First-principles data

With HSE06 hybrid DFT, we obtain for the Ta_Zr defect (next to 3 C and 3 N) in Zr₂TiCN₂ (space group P3m1) (sublattice concentration 1/8) an electronic DOS in a window of about ±0.4 eV centered on the Fermi energy of 0.269 states/eV per atom.
Calculations on Y₅Ni₂As (space group Fmmm) with DFT-LDA yield an electronic DOS in a window of about ±0.4 eV centered on the Fermi energy of 0.941 states/eV per atom.
With r2SCAN meta-GGA, we obtain for Si substituting for Sb in CaPtSb (space group Pnma) (1 in 8) an electronic DOS in a window of about ±0.4 eV centered on the Fermi energy of 0.367 states/eV per atom.
With vdW-DF3-opt2, we obtain for Mg₇CuPb₄ (space group Imm2) (dopants on nearby sites) an electronic DOS in a window of about ±0.4 eV centered on the Fermi energy of 0.235 states/eV per atom.
Calculations on the V_N⁰ defect (next to 4 Nb and 2 Ta) in Ta₂NbCN₂ (space group Cm) (calculated in a cell of 36 atoms) with v2-sregTM yield an electronic DOS in a window of about ±0.4 eV centered on the Fermi energy of 0.418 states/eV per atom.
With DFT (PBEsol), we obtain for a neutral Ga-on-Pt antisite in Ba2Pt6GaGe (space group R-3m) (30-atom cell) an electronic DOS in a window of about ±0.4 eV centered on the Fermi energy of 0.405 states/eV per atom.
With HSEsol, we obtain for the Pt_Pd defect in Pd₂Cu₂Sn (space group C2/m) (sublattice concentration 1/12) an electronic DOS in a window of about ±0.4 eV centered on the Fermi energy of 0.287 states/eV per atom.
Calculations on IrPt₂Zn (space group Cmmm) with vdW-DF-cx yield an electronic DOS in a window of about ±0.4 eV centered on the Fermi energy of 0.727 states/eV per atom.
With DFT (PBEsol), we obtain for the Pd_Ru defect in Mg₂RuPt₉ (space group P4/mmm) (sublattice concentration 1/4) an electronic DOS in a window of about ±0.4 eV centered on the Fermi energy of 0.941 states/eV per atom.
With r²SCAN+SOC, we obtain for MgWPd₆ (space group P4/mmm) an electronic DOS in a window of about ±0.4 eV centered on the Fermi energy of 0.403 states/eV per atom.
With DFT (PBEsol), we obtain for the V_Ni⁰ defect (next to 10 Ni and 2 Ti) in TiNi₇ (space group Fm-3m) (calculated in a cell of 32 atoms) an electronic DOS in a window of about ±0.4 eV centered on the Fermi energy of 1.380 states/eV per atom, a DOS spin polarization near E_F of -15.62 %, a net spin magnetization integrated over the cell of 4.509 μB and a largest local spin magnetic moment μ_spin of 0.363 μB.
Calculations on Cu₃BiSe₄ (space group Pmn2₁) with HSE06 hybrid DFT yield an electronic DOS in a window of about ±0.4 eV centered on the Fermi energy of 0.463 states/eV per atom.
Calculations on the V_Al⁰ defect in ScAl₂ (space group Cmmm) (calculated in a cell of 72 atoms) with DFT-LDA yield an electronic DOS in a window of about ±0.4 eV centered on the Fermi energy of 0.443 states/eV per atom.
With HSE06 hybrid DFT, we obtain for the V_Sr⁰ defect in SrHf₂N₃ (space group Immm) (calculated in a cell of 30 atoms) an electronic DOS in a window of about ±0.4 eV centered on the Fermi energy of 0.189 states/eV per atom.
With r²SCAN+SOC, we obtain for the As_Ge defect (site 3 of 3) in ZrCo₆Ge₆ (space group Immm) (sublattice concentration 1/12) an electronic DOS in a window of about ±0.4 eV centered on the Fermi energy of 0.581 states/eV per atom.
With DFT (PBEsol), we obtain for the W_Ti defect in TiCuAl₆ (space group P4/mmm) (sublattice concentration 1/4) an electronic DOS in a window of about ±0.4 eV centered on the Fermi energy of 0.519 states/eV per atom.
With optB88-vdW, we obtain for a neutral Y-on-Pb antisite in Y5NiPb3 (space group P63/mcm) (36-atom cell) an electronic DOS in a window of about ±0.4 eV centered on the Fermi energy of 0.840 states/eV per atom.
Calculations on a neutral Ni-on-Ru antisite in RuNi3Si4 (space group R3) (32-atom cell) with optPBE-vdW yield an electronic DOS in a window of about ±0.4 eV centered on the Fermi energy of 0.308 states/eV per atom.
With DFT (PBEsol), we obtain for the Ni_Si defect (10-fold site) in RuIr₃Si₂ (space group Pmc2₁) (dopant: Ni, 6.25%) an electronic DOS in a window of about ±0.4 eV centered on the Fermi energy of 0.590 states/eV per atom.
With HSE06 hybrid DFT, we obtain for the Al_Pt⁰ defect (8-fold site) in Y₂TiPt₃Al₄ (space group P-4m2) (calculated in a cell of 30 atoms) an electronic DOS in a window of about ±0.4 eV centered on the Fermi energy of 0.520 states/eV per atom.
With vdW-DF-cx, we obtain for the Si_C defect in TaMo₃CN₃ (space group P3m1) (sublattice concentration 1/4) (remark: doubtful: the average over energy may be far from the value at the Fermi level itself, and can even change the other way) an electronic DOS in a window of about ±0.4 eV centered on the Fermi energy of 0.335 states/eV per atom.
Calculations on the Fe_Co defect (site 1 of 2) in Ti₃TaCo₈ (space group P-4m2) (dopant: Fe, 6.25%) with SOGGA11 yield an electronic DOS in a window of about ±0.4 eV centered on the Fermi energy of 1.432 states/eV per atom, a DOS spin polarization near E_F of -1.43 % and a largest local spin magnetic moment μ_spin of 0.402 μB.
Calculations on the V_Sr⁰ defect in Sr₂ZnGa₄Al₃ (space group P-4m2) (calculated in a cell of 30 atoms) with DFT (PBEsol) yield an electronic DOS in a window of about ±0.4 eV centered on the Fermi energy of 0.316 states/eV per atom.
Calculations on a neutral Ta-on-Sn antisite (site 2 of 2) in Ta2Sn3Se10 (space group P-3m1) (45-atom cell) with rVV10 yield an electronic DOS in a window of about ±0.4 eV centered on the Fermi energy of 0.360 states/eV per atom.
Calculations on PtNi₅Al₆ (space group Cmmm) with HSE06 hybrid DFT yield an electronic DOS in a window of about ±0.4 eV centered on the Fermi energy of 0.307 states/eV per atom.
With r2SCAN meta-GGA, we obtain for VNi2Al (space group P4/mmm) an electronic DOS in a window of about ±0.4 eV centered on the Fermi energy of 0.864 states/eV per atom.
Calculations on MnCo2Sn (space group P4/mmm) with r2SCAN meta-GGA yield an electronic DOS in a window of about ±0.4 eV centered on the Fermi energy of 0.683 states/eV per atom, a DOS spin polarization near E_F of -6.47 % and a largest local spin magnetic moment μ_spin of 3.415 μB. Measurements on MnCo2Sn (L2_1, Fm-3m) find an ordered moment of 4 μB (for Mn).
Calculations on the Ru_Rh defect in Hf₂RhNiCu₂Al₂ (space group P-4m2) (sublattice concentration 1/4) with HSE06 hybrid DFT yield an electronic DOS in a window of about ±0.4 eV centered on the Fermi energy of 0.416 states/eV per atom.
Calculations on a neutral Cr vacancy in Mo3Cr (space group Pm-3n) (32-atom cell) with DFT (PBEsol) yield an electronic DOS in a window of about ±0.4 eV centered on the Fermi energy of 0.832 states/eV per atom.
With DFT (PBEsol), we obtain for the Pb_Nb defect in C15 NbCo₂ (space group Fd-3m) (sublattice concentration 1/8) an electronic DOS in a window of about ±0.4 eV centered on the Fermi energy of 1.458 states/eV per atom.
Calculations on ordered W₁.₅Mo₁.₅CrN₄ (space group P3m1) with TASK yield an electronic DOS in a window of about ±0.4 eV centered on the Fermi energy of 0.480 states/eV per atom.
With r²SCAN+SOC, we obtain for the V_In⁰ defect (2-fold site) in Rh₂ZnIn₅ (space group P4₂/m) (calculated in a cell of 32 atoms) an electronic DOS in a window of about ±0.4 eV centered on the Fermi energy of 0.340 states/eV per atom.